{"compound": "Pt₄GaSn", "space_group": "P4/mmm, #123", "system": "(101) surface plane, 6.8 Å film", "method": "HSE06", "remark": "doubtful: it includes the strain energy of another functional's geometry", "surface energy γ [J/m2]": 0.95}
{"compound": "Fe3GeTe2", "space_group": "P63/mmc", "system": "sheet, 1 layer", "method": "r²SCAN+rVV10", "cleaving energy [J/m2]": 0.43}
{"compound": "CoTeBr", "space_group": "C2/m, #12", "system": "freestanding sheet, 2 layers", "method": "HSE06", "ionization energy [eV]": 5.80}
{"compound": "NbCu2", "space_group": "I4/mmm", "system": "(101) surface, 10.5 Å film", "method": "PBEsol", "DOS within ~0.2 eV of E_F [states/eV per atom]": 0.634}
{"compound": "BeZn3SeTe3", "space_group": "Cm", "system": "(010) surface, 8.3 Å film", "method": "HISS", "calculated min. direct gap [eV]": 3.237}
{"compound": "CaAu₃Sn₃", "space_group": "P2₁/m, #11", "method": "rMS-RPBEl", "DOS within ~0.4 eV of E_F [states/eV per atom]": 0.399}
{"compound": "Bi3Se3O", "space_group": "P63/m", "system": "neutral Bi vacancy, 28-atom cell, from the pure elements", "method": "r²SCAN+SOC", "remark": "doubtful: it includes the strain energy of another functional's geometry", "defect formation enthalpy ΔH_f [eV]": 0.41}
{"compound": "Hf2NiCu3Al2", "space_group": "P3m1", "system": "(11-20) surface, 10.4 Å film", "method": "r2SCAN", "mean distance to the closest neighbouring atom [angstrom]": 2.504, "extent of the slab's atomic coordinates along the surface normal [angstrom]": 8.432, "shortest nearest-neighbor distance [angstrom]": 2.367}
{"compound": "BaPdN", "space_group": "P4₂/mmc, #131", "system": "substitutional chlorine impurity at the nitrogen site, 1 in 8", "method": "vdW-DF-cx", "remark": "doubtful: it includes the strain energy of another functional's geometry", "substitution energy E_sub [eV]": -0.50}
{"compound": "MgAuZn₂", "space_group": "I4/mmm, #139", "system": "substitutional cadmium impurity at the zinc site, 1 in 16", "method": "r²SCAN+SOC", "remark": "doubtful: it includes the strain energy of another functional's geometry", "substitution energy E_sub [eV]": 0.27}
{"compound": "LiInRh₄O₈", "space_group": "F4̄3m, #216", "system": "neutral interstitial hydrogen, 28-atom cell", "method": "HSE06", "remark": "doubtful: a missing or small moment may come from starting with too little spin, or none", "calculated maximum gap around the Fermi energy [eV]": 1.944, "calculated electronic gap between occupied and empty levels [eV]": 0.000}
{"compound": "β-silver aluminate", "system": "substitutional hydrogen impurity at the oxygen site (2-fold site), 1 in 16", "method": "MACE-MPA-0+D3(BJ) (machine-learned potential)", "substitution energy E_sub [eV]": 4.34}
{"compound": "MgZnO₂", "space_group": "Pmma, #51", "system": "(100) surface plane, 6.4 Å film", "method": "HSE12", "calculated VBM–CBM gap [eV]": 4.29, "observed": "Mg0.5Zn0.5O (alloy): band gap = 4.5 eV (film)"}
{"compound": "La₃TiAl₂O₉", "space_group": "Cmmm, #65", "system": "neutral oxygen-site vacancy (site 3 of 4), 30-atom cell, from the pure elements", "method": "MACE-MPA-0 (machine-learned potential)", "defect formation enthalpy ΔH_f [eV]": 7.03}
{"compound": "ZrSn₃Se₈", "space_group": "P2/m, #10", "system": "substitutional bismuth impurity at the selenium site (site 1 of 3), 1 in 16", "method": "r²SCAN+rVV10", "remark": "doubtful: it includes the strain energy of another functional's geometry", "substitution energy E_sub [eV]": 1.69}
{"compound": "DyHg", "space_group": "Pm3̄m, #221", "method": "PBEsol", "magnetic moment [μ_B/atom]": 2.31}
{"compound": "Y₃Pt₂Zn₉", "space_group": "C2/m, #12", "system": "neutral platinum on the zinc site (5-fold site), 28-atom cell, from the pure elements", "method": "r2SCAN", "defect formation enthalpy ΔH_f [eV]": -1.14}
{"compound": "BaMoF₆", "space_group": "R3̄m, #166", "system": "(112̄0) surface plane, 7.5 Å film", "method": "HSE06", "ionization energy [eV]": 6.78}
{"compound": "TiV2WN2", "space_group": "Imm2", "system": "(100) surface, 7.9 Å film", "method": "r2SCAN", "E_vac − E_F [eV]": 3.64}
{"compound": "InAl₅P₄Sb₂", "space_group": "P3m1, #156", "system": "substitutional gallium impurity at the aluminum site (site 1 of 5), 1 in 15", "method": "r2SCAN", "substitution energy E_sub [eV]": 0.49}
{"compound": "SnGe₃Si₃", "space_group": "Cm, #8", "system": "substitutional manganese impurity at the silicon site (site 5 of 6), 1 in 18", "method": "r2SCAN", "remark": "doubtful: the moment doesn't fit the electron count, so bands are partly filled on this k-mesh", "total spin moment m_s of the cell [μ_B]": 3.444, "largest local spin magnetic moment μ_spin [μ_B]": 3.858}
{"compound": "LuCoH₃", "space_group": "Cmcm, #63", "system": "(100) surface plane, 3.5 Å film", "method": "HSE06", "magnetic moment [μ_B/atom]": 0.20}
{"compound": "Ta₄CrW₃N₄", "space_group": "I4mm, #107", "method": "PBEsol+DMFT", "maximum long-time d-shell magnetic moment in the paramagnetic phase [μ_B]": 0.134, "largest instantaneous d-electron local moment [μ_B]": 1.842, "mass enhancement m*/m": 1.057}
{"compound": "Cu₃Al", "space_group": "Pmmn, #59", "system": "substitutional silver impurity at the copper site (site 2 of 2), 1 in 24", "method": "r2SCAN", "a [angstrom]": 4.211, "unit cell dimension b [angstrom]": 5.185, "c lattice constant [angstrom]": 4.487, "⟨d⟩ from the doped site to its 12 NNs [angstrom]": 2.644, "volumetric strain based on volume per atom [%]": 1.654}
{"compound": "wurtzite-stannite copper zinc silicon selenide", "system": "substitutional chlorine impurity at the selenium site (site 3 of 3), 1 in 16", "method": "r2SCAN", "a [angstrom]": 8.059, "unit cell dimension b [angstrom]": 6.696, "c lattice constant [angstrom]": 6.423, "volumetric strain based on volume per atom [%]": 2.527}
{"compound": "InGaSe₃", "space_group": "Cc, #9", "method": "r2SCAN", "orientationally averaged effective hole mass (harmonic average) [m_e]": 0.388, "shear modulus (VRH average) [GPa]": 16.77, "modulus of elasticity (Hill average) [GPa]": 42.36, "Poisson's ratio (Hill)": 0.263, "v_L (polycrystal) [km/s]": 3.201, "polycrystalline shear wave velocity [km/s]": 1.816}
{"compound": "Ba₂Cu₄SnSb₃", "space_group": "P4̄m2, #115", "system": "neutral interstitial boron, 30-atom cell", "method": "r2SCAN", "DOS within ~0.4 eV of E_F [states/eV per atom]": 0.333}
{"compound": "Cd3SSeTe", "space_group": "Cc", "method": "PBEsol", "remark": "without LO-TO splitting", "highest Γ-point phonon frequency [cm^-1]": 263}
{"compound": "Bi₃S₄", "space_group": "R3̄m, #166", "method": "OFR2", "DOS within ~0.2 eV of E_F [states/eV per atom]": 0.339}
{"compound": "rubidium tin trichloride", "space_group": "Amm2, #38", "method": "MS0", "electron effective mass m* [m_e]": 0.40}
{"compound": "TiMoAlN", "space_group": "P6₃mc, #186", "system": "substitutional antimony impurity at the molybdenum site, 1 in 8", "method": "optB88-vdW", "remark": "doubtful: it includes the strain energy of another functional's geometry", "substitution energy E_sub [eV]": 3.62}
{"compound": "Ru₂CoAg", "space_group": "P3m1, #156", "method": "MACE-MPA-0 (machine-learned potential)", "mean atomic volume [Å^3/atom]": 14.1}